clean (111) facet of Cu, TaCl5 adsorbed on a full inhibitor layer of butanethiol (bound by BuSH → C4H9S* + ½ H2; 6.1 per nm²), 1.48 nm² surface unit cell
functional: r2SCAN+rVV10
nearest-neighbor distance from the molecule's Ta to inhibitor H: 2.75 Å
z(Ta, precursor) − z(top heavy atom, undisturbed layer): 3.5 Å
net molecular charge in the adsorbed state (Bader partitioning): -0.27 e